With r2SCAN, we obtain for the (310) face of Au-In-Bi compound Au3InBi2 [Cmcm, orthorhombic] a WF of 4.2 eV.
With r2SCAN, we obtain for the (001) face of Re-Rh-Pt compound ReRh2Pt2 [I4/mmm, tetragonal] a WF of 5.7 eV.
With r2SCAN, we obtain for the (001) face of Li-Sr-Pd compound Li3SrPd [P2_1/m, monoclinic] a WF of 3.0 eV.
Calculations on the (102) face of ScCu2Si2 (scandium copper silicide) [I4/mmm, tetragonal] with r2SCAN yield a WF of 3.9 eV.
With r2SCAN, we obtain for the (130) surface of YPtCu [Cmcm] a WF of 3.5 eV.
Calculations on the (0001) surface of Pt2Te3 [R-3m] with r2SCAN+rVV10 yield a WF of 4.7 eV.
With r2SCAN+rVV10, we obtain for the (001) face of Sr-Bi compound Sr2Bi [I4/mmm, tetragonal] a WF of 2.1 eV.
Calculations on the L21 Co2MnSb(311) surface with r2SCAN yield a WF of 4.2 eV.
Calculations on the (01-12) surface of TiNb2C3 [P-3m1] with r2SCAN yield a WF of 3.6 eV.
Calculations on the Co9Ge4B2(110) surface [I-42m, tetragonal] with r2SCAN yield a WF of 4.8 eV.
With r2SCAN, we obtain for the (10-10) face of Mn3Fe2Si3 (manganese iron silicide) [P6_3/mcm, hexagonal] a WF of 4.9 eV.
With r2SCAN, we obtain for the (10-2) face of Fe5Ga2Si (iron gallium silicide) [C2/m, monoclinic] a WF of 4.5 eV.
Calculations on the (100) face of Rh-Cu compound RhCu8 [I4/mmm, tetragonal] with r2SCAN yield a WF of 4.6 eV.
With r2SCAN, we obtain for the (112) surface of Y2Co2Al [Immm] a WF of 3.5 eV.
With r2SCAN, we obtain for the (40-1) face of Fe-Co compound FeCo6 [C2/m, monoclinic] a WF of 4.8 eV.
With r2SCAN, we obtain for the full-Heusler Co2TiSi(211) surface a WF of 3.9 eV.